DFT results

At the GGA-PBEsol level, Ga3 Ru1 Zn2 in R-3m, no. 166 shows an elastic constant C33 of 248.9 GPa, an elastic constant C44 of 74.76 GPa, a Drude plasma energy (mean over directions) of 4.057 eV, a Drude plasma energy (in the basal plane) of 4.124 eV, a Drude plasma energy (along c) of 3.920 eV and a resistivity times mean free path, ρλ (mean over directions) of 19.30 10⁻¹⁶ Ω m².

According to r²SCAN, VCoSb in F-43m (at 2.5 GPa) (remark: doubtful) has a lowest optical phonon at the zone centre (negative if imaginary) of 205.4 cm⁻¹.

At the PET-OMat-S (machine-learned potential) level, Ag1 Au1 Y2 in Amm2, no. 38 shows a lowest optical phonon at the zone centre (negative if imaginary) of 75.78 cm⁻¹.

At the GGA-PBEsol level, Y3IrCu2Al3 in P-62m (remark: without LO-TO splitting) shows a highest zone-center phonon frequency of 312 cm-1.

According to GGA-PBEsol, Li1 Mg1 Sr2 in P4mm, no. 99 has a phonon-limited resistivity at 300 K of 18.2 μΩ cm.

According to CHGNet 0.3.0 (machine-learned potential), F2 Mn2 O1 Sr2 Te2 in I4/mmm, no. 139 (-0.5% uniaxial strain along [110]) has an energy relative to the unstrained cell of 0.099 meV/atom and a uniaxial stress, positive in tension of -0.268 GPa.

At the BEEF-vdW level, tetragonal platinum(II) sulfide (+0.75% shear strain between [110] and [001]) shows a lowest optical phonon at the zone centre (negative if imaginary) of 100.6 cm⁻¹.

According to GGA-PBEsol, W4Mo in Fmmm (+1.6% uniaxial strain along [010]) has a lowest optical phonon at the zone centre (negative if imaginary) of 81.17 cm⁻¹.

At the mBEEF level, Ga1 In2 P3 in I-4m2, no. 119 (-2.25% biaxial strain in the (001) plane, other dimensions held) shows an energy relative to the unstrained cell of 12.40 meV/atom and a mean in-plane stress, positive in tension of -4.051 GPa.

At the GGA-PBEsol level, Sc4InN5 in Immm shows a hole mass (harmonic mean over directions) of 0.459 m_e, a shear modulus (Hill average) of 141.8 GPa, a Young's modulus (Hill average) of 345.9 GPa, a Poisson's ratio (Hill average) of 0.220 and a longitudinal speed of sound in a polycrystal of 8.649 km/s.

According to WC, Ge1 Mn5 in Cmmm, no. 65 (remark: doubtful) has a density of states within about 0.2 eV of the Fermi level of 1.112 states/eV per atom, a spin polarisation near the Fermi level of 8.76 % and a largest spin moment on one atom of 2.348 μB.

At the LDA level, NbPt in P2/m (on the lattice of NbCu) shows a density of states within about 0.2 eV of the Fermi level of 0.485 states/eV per atom.

According to BEEF-vdW, Al1 O2 Pt1 in R-3m, no. 166 has an elastic Debye temperature of 497.6 K.

In the lab, unstrained ZnS (cubic, F-43m) shows a band gap of 3.68 eV (298 K). At the DSH level, 15R-zinc sulfide (-4.5% uniaxial strain along [1-100], other dimensions held) shows a calculated smallest direct gap of 4.058 eV.

According to HSE, Al4 Ga2 La1 Zn1 in P4/mmm, no. 123 has a calculated band gap of 0.00 eV.

At the PET-OMat-S (machine-learned potential) level, Ge4 Mn3 Ni1 Y2 in C222, no. 21 shows a bulk modulus of 99 GPa.

According to ωB97X, NaLiMgTe2 in P3m1 has a calculated smallest direct gap of 7.085 eV.

According to r²SCAN, Cl4 F2 Ge1 Rb2 in I4/mmm, no. 139 (on the lattice of Cs2GeF2Cl4) has a lowest optical phonon at the zone centre (negative if imaginary) of -33.67 cm⁻¹, a mean electronic relative permittivity of 2.272, a long-wavelength refractive index (mean over directions) of 1.507 and a birefringence (extraordinary less ordinary index) of -0.080.

At the r²SCAN level, Zr2BS MAX phase shows a density of states within about 0.2 eV of the Fermi level of 0.399 states/eV per atom.

At the r2SCAN+D3(BJ) level, Br8 Hf1 Zr3 in R3m, no. 160 (on the lattice of HfZr3Cl8) shows a lowest optical phonon at the zone centre (negative if imaginary) of 112.8 cm⁻¹.

At the HSE12+SOC level, Ba3MgN in Pm-3m shows a density of states within about 0.2 eV of the Fermi level of 0.676 states/eV per atom.

According to HSE06+D3, Cl6 Mo1 in P-31m, no. 162 (at 1 GPa) has a lowest optical phonon at the zone centre (negative if imaginary) of 64.59 cm⁻¹.

According to r²SCAN, Mn4Rh4Bi3Sb in P-43m has a volume of 20.0 Å³/atom.

At the r²SCAN level, MgYScPt2 in I-4m2 shows a volume of 20.8 Å³/atom.

At the GGA-PBEsol level, Si1 Ti1 Zr1 in Fmmm, no. 69 shows a phonon-limited resistivity at 300 K of 28.7 μΩ cm.

At the GGA-PBEsol level, Rb2SeSO5 in P1 shows a lowest optical phonon at the zone centre (negative if imaginary) of 47.09 cm⁻¹, a mean electronic relative permittivity of 2.526 and a long-wavelength refractive index (mean over directions) of 1.589.

At the HSE level, YGe3 in Cmcm (+2.4% biaxial strain in the (010) plane) shows a calculated band gap of 0.00 eV.

According to CHGNet 0.3.0 (machine-learned potential), Mn1 Rh1 in Pm-3m, no. 221 (+1.6% biaxial strain in the (110) plane) has a lowest optical phonon at the zone centre (negative if imaginary) of 29.98 cm⁻¹.

According to GGA-PBEsol, elpasolite Cs2KScCl6 in Fm-3m, no. 225 has a volume of 31.7 Å³/atom.

According to r²SCAN, Al1 As1 Ga2 In1 Sb3 in Cm, no. 8 has a calculated smallest direct gap of 0.496 eV.

At the QSGW level, SrPbF6 in R-3 shows a calculated band gap of 8.13 eV.

At the optB88-vdW level, Al1 Cu4 Ti1 in Cmmm, no. 65 shows a formation energy of -0.20 eV/atom.